Computed values

formula	case	method	remark	result
hydroxylated (0001) slab of wurtzite ZnO (bridging OH: 5.6 nm⁻²)	surface O atom (bonded to Zn, and to Cl of the adsorbate; 0.7 Å above the adsorbate-free surface's top heavy atom) beside reacted ClF3 (split into ClF2 (on O and Zn) and F (on Zn)), adsorbed at a surface density of 0.92 × 10¹⁴ per cm²	PBEsol ΔSCF on r2SCAN+rVV10 geometries	its lab check passed, but had no case like this; the slab has an unscreened polarization field; the slab's own field lowers the top's lines by roughly 0.2 eV against the substrate's; other products may be lower; less sure, as electrons probably drifted into a level that the hole pulls down	O 1s binding energy (referenced to the vacuum level of the adsorbate-free surface, calibrated to one measured line) 536.21 eV; ΔBE(O 1s) vs. the substrate peak 2.69 eV
OH-terminated amorphous HfO2 (6.7 OH nm⁻²)	surface O atom (bonded to Hf, and to W of the adsorbate; 1.1 Å below the adsorbate-free surface's top heavy atom) beside intact adsorbed WCl6, adsorbed at a surface density of 0.84 × 10¹⁴ per cm²	PBEsol ΔSCF on r2SCAN+rVV10 geometries	its lab check passed, but had no case like this; one small patch, and a learned potential made the glass; at best metastable, as a reacted form is lower; a bond of the surface opens	O 1s binding energy (referenced to the vacuum level of the adsorbate-free surface, calibrated to one measured line) 535.53 eV; ΔBE(O 1s) vs. the substrate peak 1.02 eV
hydroxylated monoclinic ZrO2(-111), with 4.5 bridging OH per nm²	surface O atom (bonded to 2 Zr, and to Zr of the adsorbate; 0.3 Å below the adsorbate-free surface's top heavy atom) beside the adsorbed product of the step O-H* + O-Zr(C5H5)(NMe2)2* → (O)2Zr(C5H5)(NMe2)* + HNMe2 (earlier: ZrCp(NMe2)3 binds at O-H and loses NMe2 as HNMe2), coverage 0.75 per nm²	HSE06 ΔSCF on r2SCAN+rVV10 geometries	its lab check passed, but had no case like this; the product may have lower forms	O 1s binding energy (referenced to the vacuum level of the adsorbate-free surface, calibrated to one measured line) 534.48 eV; ΔBE(O 1s) vs. the substrate peak -0.15 eV
bare AlN (10-10) substrate	O atom (in C6O5W; bonded to C, and to Al of the surface; O-C 1.28 Å, O-surface Al 1.90 Å) of reacted W(CO)6 (split into C6O5W (on Al and N) and O (on Al)), adsorbed at a surface density of 1.08 × 10¹⁴ per cm²	HSE06 ΔSCF on r2SCAN+rVV10 geometries	its lab check passed, but had no case like this; other products may be lower	O 1s binding energy (referenced to the vacuum level of the adsorbate-free surface, calibrated to one measured line) 536.87 eV
OH-terminated amorphous Ta2O5 (4.7 OH nm⁻²)	surface O atom (bonded to Ta, and to Ta of the adsorbate; 0.8 Å below the adsorbate-free surface's top heavy atom) beside the adsorbed product of the step O-H* + O-Ta(NtBu)(NEt2)2* → (O)2Ta(NtBu)(NEt2)* + HNEt2 (earlier: Ta(NtBu)(NEt2)3 binds at O-H and loses NEt2 as HNEt2), adsorbed at a surface density of 0.79 × 10¹⁴ per cm²	HSE06 ΔSCF on r2SCAN+rVV10 geometries	its lab check passed, but had no case like this; one small patch, and a learned potential made the glass; the surface is metastable, as it has a lower form; the product may have lower forms	O 1s binding energy (referenced to the vacuum level of the adsorbate-free surface, calibrated to one measured line) 535.44 eV; ΔBE(O 1s) vs. the substrate peak 0.12 eV
fluorinated anatase TiO2(101) bearing F at 5.2 terminal and 5.2 bridging sites per nm²	O atom (bonded to H and C; donating an H bond to F) of intact adsorbed acetic acid, adsorbed at a surface density of 0.86 × 10¹⁴ per cm²	r2SCAN ΔSCF on r2SCAN+rVV10 geometries	its lab check passed, but had no case like this	O 1s binding energy (referenced to the vacuum level of the adsorbate-free surface, calibrated to one measured line) 540.61 eV; ΔBE(O 1s) vs. the substrate peak 3.27 eV; ΔBE_initial(O 1s) vs. substrate peak 0.89 eV; ΔBE_final(O 1s) vs. substrate peak 2.38 eV
(000-1)-oriented 4H-SiC with all top-layer C atoms capped 1:1 by H	O atom (bonded to C and Si of the surface) of adsorbed atomic O, adsorbed at a surface density of 1.02 × 10¹⁴ per cm²	HSE06 ΔSCF on r2SCAN+rVV10 geometries	at best metastable, as a reacted form is lower; a bond of the surface opens	O 1s binding energy (referenced to the vacuum level of the adsorbate-free surface, calibrated to one measured line) 534.59 eV
clean Cu(100)	O atom (in C6H5CoO; bonded to C, and to Cu of the surface) of the adsorbed product of the step CoCp(CO)2 → Co(C5H5)(CO)* + CO*, adsorbed at a surface density of 0.99 × 10¹⁴ per cm²	r2SCAN ΔSCF on r2SCAN+rVV10 geometries	its lab check passed, but had no case like this; the product may have lower forms	E_B(O 1s) (E_F = 0, calibrated to one experimental line) 531.45 eV
clean (111) facet of bixbyite-structured In2O3	surface O atom (bonded to In, and to C of the adsorbate; 1.0 Å above the adsorbate-free surface's top heavy atom) beside intact adsorbed HCOOH, adsorbed at a surface density of 0.56 × 10¹⁴ per cm²	HSE06 ΔSCF on r2SCAN+rVV10 geometries	at best metastable, as a reacted form is lower; a bond of the surface opens	O 1s binding energy (referenced to the vacuum level of the adsorbate-free surface, calibrated to one measured line) 535.40 eV; ΔBE(O 1s) vs. the substrate peak 0.50 eV
OH-terminated amorphous Al2O3 (7.2 OH nm⁻²)	surface O atom (bonded to H and 2 Al, and to Hf of the adsorbate; donating an H bond to O; 1.4 Å below the adsorbate-free surface's top heavy atom) beside intact adsorbed Hf(OEt)4, adsorbed at a surface density of 0.45 × 10¹⁴ per cm²	HSE06 ΔSCF on r2SCAN+rVV10 geometries	its lab check passed, but had no case like this; one small patch, and a learned potential made the glass; the surface is metastable, as it has a lower form; a bond of the surface opens	O 1s binding energy (referenced to the vacuum level of the adsorbate-free surface, calibrated to one measured line) 537.03 eV; ΔBE(O 1s) vs. the substrate peak 1.04 eV
amorphous HfO2/amorphous SiO2 stack sandwiched between TiN(001) electrodes with 1.7 additional oxygen atoms/nm²	added O atom (bonded to 5 Ti at 2.08 to 2.24 Å; in the electrode's outer plane against the amorphous HfO2) at O on N's site (in the electrode's outer plane against the amorphous HfO2) in a stack	r2SCAN ΔSCF	atoms' shifts narrowly missed their lab check; one small model of the interface; the stack has a lower, rebuilt form; the oxide's binding energies are probably too high	O 1s core-electron binding energy (CEBE) from the Fermi level, with one-line calibration to experiment 530.76 eV
Ru(0001), with a quarter layer of O in hcp hollows (2×2)	surface O atom (bonded to 3 Ru, and to W of the adsorbate; level with the adsorbate-free surface's top heavy atom) beside intact adsorbed WOCl4, coverage 0.99 per nm²	RPBE ΔSCF on r2SCAN+rVV10 geometries	its lab check passed, but had no case like this; at best metastable, as a reacted form is lower	E_B(O 1s) (E_F = 0, calibrated to one experimental line) 531.13 eV
SiO2 (amorphous, 4.1 surface F per nm²)	surface O atom (bonded to 2 Si, and to Hf of the adsorbate; 0.5 Å below the adsorbate-free surface's top heavy atom) beside intact adsorbed HfCp(NMe2)3, adsorbed at a surface density of 0.69 × 10¹⁴ per cm²	PBEsol ΔSCF on r2SCAN+rVV10 geometries	its lab check passed, but had no case like this; one small patch, and a learned potential made the glass; the surface is metastable, as it has a lower form	O 1s binding energy (referenced to the vacuum level of the adsorbate-free surface, calibrated to one measured line) 538.07 eV; ΔBE(O 1s) vs. the substrate peak -0.70 eV
bare W(110)	O atom (bonded to C and Al, and to W of the surface) of intact adsorbed AlMe2(OiPr), coverage 0.88 per nm²	r2SCAN ΔSCF on r2SCAN+rVV10 geometries	its lab check passed, but had no case like this; at best metastable, as a reacted form is lower	E_B(O 1s) (E_F = 0, calibrated to one experimental line) 531.66 eV
TiN(001)/a-SiO2/TiN(001) stack with 1.7 extra O atoms per nm²	O atom (bonded to 1 Si at 1.62 Å, 1 Al at 1.82 Å and 1 Ti at 2.23 Å; bonded to the added Al; 2.2 Å into the amorphous SiO2 from the electrode's outer plane) at Al on N's site (2.0 Å into the amorphous SiO2 from the electrode's outer plane) in a stack	LAK ΔSCF on r2SCAN geometries	atoms' shifts narrowly missed their lab check; one small model of the interface; atoms move off their sites; the oxide's binding energies are probably too high	O 1s core-electron binding energy (CEBE) from the Fermi level, with one-line calibration to experiment 532.07 eV
fully NH-covered TiN(111), with NH on the N sites that continue the bulk lattice	O atom (in CO2; bonded to C, and to 3 Ti of the surface) of reacted CO2 (turned into CHNO2 (with NH from the slab, on Ti)), adsorbed at a surface density of 1.08 × 10¹⁴ per cm²	RPBE ΔSCF on r2SCAN+rVV10 geometries	its lab check passed, but had no case like this; an idealized termination; other products may be lower	E_B(O 1s) (E_F = 0, calibrated to one experimental line) 531.46 eV
bare Cu2O (111) substrate	surface O atom (bonded to 3 Cu, and to Ga of the adsorbate; 0.4 Å below the adsorbate-free surface's top heavy atom) beside reacted GaEt3 (split into C4H10Ga (on O) and C2H5CuO (with CuO from the slab, with no bond to the surface)), adsorbed at a surface density of 0.81 × 10¹⁴ per cm²	PBEsol ΔSCF on r2SCAN+rVV10 geometries	its lab check passed, but had no case like this; another termination may be more stable; the surface is metastable, as it has a lower form; includes a rearrangement of the slab; other products may be lower	O 1s binding energy (referenced to the vacuum level of the adsorbate-free surface, calibrated to one measured line) 536.14 eV; ΔBE(O 1s) vs. the substrate peak 0.13 eV
a-Si2N2O terminated by NH2 (1.7 nm⁻²), OH (3.4 nm⁻²) and NH (3.4 nm⁻²)	O atom (bonded to N and Si of the surface) of adsorbed atomic O, adsorbed at a surface density of 0.85 × 10¹⁴ per cm²	r2SCAN ΔSCF on r2SCAN+rVV10 geometries	its lab check passed, but had no case like this; one small patch, and a learned potential made the glass; the surface is metastable, as it has a lower form; a bond of the surface opens	O 1s binding energy (referenced to the vacuum level of the adsorbate-free surface, calibrated to one measured line) 537.09 eV; ΔBE(O 1s) vs. the substrate peak 0.74 eV; ΔBE_initial(O 1s) vs. substrate peak 0.84 eV; ΔBE_final(O 1s) vs. substrate peak -0.10 eV
0.25 ML O(fcc)/Ir(111)-(2×2)	surface O atom (bonded to 3 Ir, and to Si of the adsorbate; 0.3 Å above the adsorbate-free surface's top heavy atom) beside intact adsorbed SiBr4, adsorbed at a surface density of 0.98 × 10¹⁴ per cm²	r2SCAN ΔSCF on r2SCAN+rVV10 geometries	its lab check passed, but had no case like this; at best metastable, as a reacted form is lower	E_B(O 1s) (E_F = 0, calibrated to one experimental line) 530.24 eV
hydroxylated MgO(111) (13.1 bridging OH/nm²)	surface O atom (bonded to H and 3 Mg, and to Ti of the adsorbate; 0.2 Å above the adsorbate-free surface's top heavy atom; one of 2 alike) beside the adsorbed product of the step O-H* + TiCl4 → O-TiCl3* + HCl, adsorbed at a surface density of 1.09 × 10¹⁴ per cm²	r2SCAN ΔSCF on r2SCAN+rVV10 geometries	its lab check passed, but had no case like this; the product may have lower forms	O 1s binding energy (referenced to the vacuum level of the adsorbate-free surface, calibrated to one measured line) 534.45 eV; ΔBE(O 1s) vs. the substrate peak 2.22 eV; ΔBE_initial(O 1s) vs. substrate peak 1.95 eV; ΔBE_final(O 1s) vs. substrate peak 0.27 eV
hydroxylated β-Ga2O3(010) surface with 5.8 terminal and 5.8 bridging OH groups per nm²	O atom (in CH4GaO; bonded to H and Ga, and to Ga of the surface; accepting an H bond from O) of the adsorbed product of the step O-GaMe2* + H2O → O-GaMe(OH)* + CH4 (earlier: GaMe3 binds at O-H and loses Me as CH4), adsorbed at a surface density of 0.73 × 10¹⁴ per cm²	r2SCAN ΔSCF on r2SCAN+rVV10 geometries	its lab check passed, but had no case like this; the product may have lower forms	O 1s binding energy (referenced to the vacuum level of the adsorbate-free surface, calibrated to one measured line) 537.29 eV; ΔBE(O 1s) vs. the substrate peak 1.55 eV; ΔBE_initial(O 1s) vs. substrate peak 0.64 eV; ΔBE_final(O 1s) vs. substrate peak 0.91 eV
hydroxylated hexagonal La2O3(0001) surface at a coverage of 10.0 OH nm⁻²	surface O atom (bonded to 5 La; 3.3 Å below the adsorbate-free surface's top heavy atom) beside the adsorbed product of the step O-H* + AlCl3 → O-AlCl2* + HCl, adsorbed at a surface density of 0.83 × 10¹⁴ per cm²	PBEsol ΔSCF on r2SCAN+rVV10 geometries	its lab check passed, but had no case like this; one of several forms of this termination; the surface is metastable, as it has a lower form; the product may have lower forms; a little less sure, as it converged slowly	O 1s binding energy (referenced to the vacuum level of the adsorbate-free surface, calibrated to one measured line) 531.87 eV
clean (111) facet of bixbyite-structured Y2O3	O atom (in C5H7O2; bonded to C, and to Y of the surface) of reacted acetylacetone (enol) (split into C5H7O2 (on Y) and H (on O)), adsorbed at a surface density of 0.52 × 10¹⁴ per cm²	r2SCAN ΔSCF on r2SCAN+rVV10 geometries	its lab check passed, but had no case like this; other products may be lower	O 1s binding energy (referenced to the vacuum level of the adsorbate-free surface, calibrated to one measured line) 536.61 eV; ΔBE(O 1s) vs. the substrate peak 2.80 eV; ΔBE_initial(O 1s) vs. substrate peak 2.05 eV; ΔBE_final(O 1s) vs. substrate peak 0.75 eV
(0001) face of beta-Si3N4 bearing 6.0 OH and 6.0 NH species per square nanometre	surface O atom (bonded to Si, and to Ta of the adsorbate; accepting an H bond from N; level with the adsorbate-free surface's top heavy atom) beside intact adsorbed TaCl5, adsorbed at a surface density of 0.67 × 10¹⁴ per cm²	r2SCAN ΔSCF on r2SCAN+rVV10 geometries	its lab check passed, but had no case like this; the surface is metastable, as it has a lower form; a bond of the surface opens	O 1s binding energy (referenced to the vacuum level of the adsorbate-free surface, calibrated to one measured line) 536.63 eV